DFT results

| crystal | symmetry | case | method | calculated widest gap near the Fermi level [eV] | calculated gap between filled and empty levels [eV] |
|---|---|---|---|---|---|
| Ga3InSSe3 | P3m1 | substitutional cadmium on the indium site, +2% biaxial strain in the (0001) plane (indexed on the ordered cell), 1 in 4 | B3LYP | 0.566 | 0.000 |